compound & space group & system & theory & remark & result \\
\hline
Cr2TiZr2N5 & R3m & neutral zirconium vacancy (site 1 of 2), 40-atom cell & PBEsol & not the ground state & mean radial displacement of the defect's first coordination shell (positive outward) 0.053 angstrom; maximum atomic displacement in the host lattice 0.065 angstrom \\
Ni2Sn3 & R-3c & - & LDA & - & DOS near E_F (about ±0.2 eV) 0.479 states/eV per atom \\
La4Pd2Ag5 & P-1 & neutral silver vacancy (site 3 of 3), 33-atom cell, from the pure elements & rev-vdW-DF2 & doubtful: it includes the strain energy of another functional's geometry & E_f 0.50 eV \\
TiNbGe(100) surface & P4/nmm & 10.8 Å film & WC & doubtful: it includes the strain energy of another functional's geometry & surface energy γ 2.42 J m-2 \\
B6As5Sb & Pm & gallium substituting for boron (site 6 of 6), 1 in 24 & MS0 & doubtful: it includes the strain energy of another functional's geometry & substitution energy E_sub 0.75 eV \\
Ga2Al2N3P & R3m & (11-20) surface, 8.2 Å film & PBEsol & - & ionisation energy 4.63 eV \\
PtTa2Te3Se3 & Cm & - & optB88-vdW & doubtful: it includes the strain energy of another functional's geometry & formation energy per atom -0.50 eV/atom \\
MoIrAl & - & (001) film, about 11 Å thick ({10-10} on the underlying hexagonal axes), with Ru for the outermost Al & HSE06 & - & DOS near E_F (about ±0.2 eV) 0.463 states/eV per atom; spin polarisation in the vicinity of the Fermi level 0.86 %; maximum local spin moment 2.029 μ_B \\